Calculated properties

According to DFT (r2SCAN), CaLuC4 (I41/amd, No. 141) has a lowest plasma energy ħω_p over all polarisations of 3.32 eV, an α_sol (flat surface) of 35 %, a plasmonic figure of merit −ε′/ε″ at 633 nm of 3.32, a spectral reflectance at 633 nm of 77 % and a light transmittance τv of a layer of thickness 10 nm under daylight illumination of 92 %.
According to r2SCAN, of the electrons alone, at long wavelengths, CdHfF6 (R-3, No. 148) has an index of refraction (n) of 1.451 and a refractive index anisotropy (Δn) of 0.009.
According to DFT (r2SCAN), LiCo2O4 (P2/m) has a volumetric mass density of 4.90 g/cc, an E_coh per atom of 4.67 eV/atom and a density of states at the Fermi energy of 0.227 per eV per atom.
At the hybrid DFT (HSE06) level, MgBAsO4 (Pnma) shows a calculated minimum direct energy gap of 5.35 eV, a volumetric mass density of 3.30 g/cc and a ΔE vs. competing phases of 79 meV per atom.
According to DFT (r2SCAN), LaRu3Ge2 (P6/mmm) has a maximum local magnetic moment of 0.33 μB, a magnetization of 0.00 T, an abs(P(EF)) of 0.0 % and an energy gain of the FM state over the most stable alternative spin configuration of -1 meV per magnetic atom.
According to phonons alone in PBEsol, at 300 K, KPd3HgSe2 (R-3m, No. 166) has an electron mean free path λ (300 K) of 21.5 nm.
At the r2SCAN, harmonic level, TaNbSn (Cmcm, No. 63) (element: Sn) shows a min. optical phonon freq. at Γ (DFT-r2SCAN, neg. if imag.) of 91 cm-1, a highest optical phonon frequency at the Gamma point calculated with r2SCAN without LO/TO splitting of 215 cm-1, a lowest r2SCAN vibrational frequency among modes that double the unit cell (negative for an imaginary mode) of 64 cm-1, a r2SCAN most negative phonon frequency (0 if no imaginary modes) of 0 cm-1, a phonon cutoff frequency from r2SCAN of 222 cm-1 and an average phonon frequency (r2SCAN) of 151 cm-1.
According to Boltzmann equation in PET-MAD, on a structure that the potential relaxed and DFT didn't, CaMg2Sb2 (P-3m1) (temperature: 300, grain: 50) has a coherence (tunnelling) conductivity normalised to total κL at 300 K (BTE, MLIP force constants) of 1 %, a four-phonon scattering rate normalized to the total rate for heat-carrying phonons at 300 K (BTE with MLP force constants) of 9 %, a phonon MFP at 50% of cumulative κL at 300 K from the Boltzmann transport equation with an MLIP of 43.5 nm and an orientationally averaged lattice thermal conductivity κ_lat with grain-boundary scattering (d = 50 nm, T = 300 K, ML potential, BTE) of 2.45 W m⁻¹ K⁻¹.
At the DFT (r2SCAN) level, Li2CaTe2 (P-3m1, No. 164) shows a volume of 27 Å3/atom.
At the r2SCAN+rVV10 level, ZnIn2SnTe4 (P3m1, No. 156) (remark: without LO-TO splitting) shows a highest-frequency Γ mode without LO–TO splitting of 200 cm-1.
At the hybrid DFT (HSE06) level, LaPa3O9 (P3m1) shows a calculated VBM–CBM gap of 4.0 eV.
At the r2SCAN+rVV10 level, KAu(SH)2 (C2, No. 5) shows a G-modulus of 5 GPa and a Young's modulus E of 14 GPa.
According to DD-r2SCANH with spin-orbit coupling, BaAgP (P63/mmc, No. 194) has a calculated VBM–CBM gap of 0.8 eV.
According to hybrid DFT (HSE06), KGeCl2F (P21/m, No. 11) has a calculated VBM–CBM gap of 5.2 eV.
At the DFT-PBEsol level, KAcZr2O6 (Cm) shows a volume of 14 Å3/atom.
At the PBEsol, harmonic level, KPd3P4 (P6/mmm, No. 191) (element: K) shows a PBEsol frequency of the lowest zone-center optical mode (imaginary given as negative) of 27 cm-1, a GGA-PBEsol frequency of the top Gamma-point phonon excluding the LO shift of 551 cm-1, a lowest cell-doubling zone-boundary phonon frequency from PBEsol (imaginary frequencies given as negative) of -41 cm-1, a largest imaginary phonon frequency from PBEsol (shown as negative, 0 if none) of -41 cm-1 and a maximum phonon frequency (PBEsol) of 551 cm-1.